First-principles data

A vanadium atom occupying a Mg lattice site in orthorhombic SrMgSi (Pnma) (in the growth that favours it most) was studied in r2SCAN with HSE06 band edges, where its formation energy with Fermi level at valence band top (charge +3) equals 2.07 eV, its formation energy with Fermi level at valence band top (charge +2) equals 1.58 eV, its formation energy with Fermi level at valence band top (charge +1) equals 1.26 eV, its formation energy with Fermi level at valence band top (charge 0) equals 1.33 eV, its formation energy with Fermi level at valence band top (charge -1) equals 1.77 eV and its formation energy with Fermi level at valence band top (charge -2) equals 2.47 eV.
Within r2SCAN with HSE06 band edges, N(S) in wurtzstannite Cu₂CdGeS₄ (site 2a at 0 0.7 0.35, in the growth that favours it most) (remark: further charges may be stable) is found to have a formation energy with Fermi level at valence band top (charge 0) of 2.77 eV and a formation energy with Fermi level at valence band top (charge -1) of 3.26 eV.
Al(Mg) in tetragonal ordered MgTe₀.₅Se₀.₅ (I4̄2d) (in the growth that favours it most) was studied in r2SCAN+rVV10 with HSE06 band edges (remark: further charges may be stable), where its formation energy with Fermi level at valence band top (charge +1) equals -1.60 eV and its formation energy with Fermi level at valence band top (charge -1) equals 4.35 eV.
Co(Zn) in triclinic CuZn₃InS₅ (P1) (site 1a at 0.0 0.2 0.4, in the growth that favours it most) was studied in r2SCAN with HSE06 band edges (remark: further charges may be stable), where its formation energy with Fermi level at valence band top (charge +3) equals 0.94 eV, its formation energy with Fermi level at valence band top (charge 0) equals 0.02 eV and its formation energy with Fermi level at valence band top (charge -1) equals 2.18 eV.